crystal & symmetry & functional & result \\
\hline
Ba(SH)2 & P-3m1 & r²SCAN+rVV10 & Ba-site V_zz 8.09 ×10²¹ V/m²; Ba-site field-gradient asymmetry parameter 0.00; size of the Ba NMR quadrupolar coupling C_Q 46.2 MHz; position of the highest-frequency peak in the barium NQR spectrum 23.1 MHz; H-site V_zz 2.27 ×10²¹ V/m²; H-site field-gradient asymmetry parameter 0.00 \\
monoclinic C2H3Cl3 & P21/c, no. 14 & r²SCAN+rVV10 & C 2p orbital occupancy per atom 3.0; H 1s orbital occupancy per atom 0.7; occupied H 1s band center relative to the valence band maximum -5.16 eV; Cl 3p orbital occupancy per atom 5.1; occupied Cl 3p band center relative to the valence band maximum -1.65 eV \\
triclinic Ga2ZnTe2Se2 & P1, no. 1 & r²SCAN+rVV10 shifted to the HSE06 gap & refractive index extrapolated to infinite wavelength 2.81; clamped-ion dielectric permittivity ε(∞) 7.90; RI at 589 nm 3.20; optical anisotropy Δn in the long-wavelength limit 0.080; birefringence (λ = 589 nm) 0.247; photon energy at which the direct absorption coefficient reaches 1 μm⁻¹ 2.24 eV \\
Hf3Ni4As4 & Pm & r2SCAN & volume 15.8 Å³ per atom \\
BaSr3Pd2O4F4 & P4mm & r2SCAN & electronic DOS at the Fermi energy 0.22 per eV per atom \\
triclinic C5H5CoN5O3 & P-1, no. 2 & r²SCAN+rVV10 & Pugh's ductility index (B/G) 2.26; P-wave velocity V_P 4.61 km s⁻¹; shear-wave speed c_s 2.43 km s⁻¹; average elastic wave velocity v_m 2.72 km s⁻¹; Debye temperature θ_D 382 K; κ_min 1.2 W/mK \\
triclinic Ga2Zn3CdAg2S8 & P1, no. 1 & GW (G0W0@r²SCAN) & computed energy gap 2.88 eV \\
orthorhombic Pt2NiSr2 & Immm, no. 71 & r2SCAN & average QTAIM atomic volume of Sr 18.7 Å³; average QTAIM atomic volume of Ni 19.2 Å³; average QTAIM atomic volume of Pt 27.1 Å³ \\
InAlCr2O6 & R3 & r²SCAN+U & In-site V_zz 7.52 ×10²¹ V/m²; In-site field-gradient asymmetry parameter 0.00; size of the In NMR quadrupolar coupling C_Q 140 MHz; position of the highest-frequency peak in the indium NQR spectrum 23.4 MHz; Al-site V_zz 0.57 ×10²¹ V/m²; Al-site field-gradient asymmetry parameter 0.00 \\
tetragonal LiCmCl4 & I41/a, no. 88 & r2SCAN & opposite-spin valence band edge below the VBM 0.15 eV; energy separation between the spin-up and spin-down conduction band minima 1.23 eV \\
tetragonal Al3Ru4B2 & P4/mmm, no. 123 & r2SCAN & nearest-neighbour Ru–B distance 2.14 Å; nearest-neighbour Al–B distance 2.33 Å; nearest-neighbour Ru–Al distance 2.54 Å \\
orthorhombic UBrCl2 & Cmcm, no. 63 & r²SCAN+rVV10 & hole effective mass along the c axis 33 m_e; m_h* (∥ b) 35 m_e \\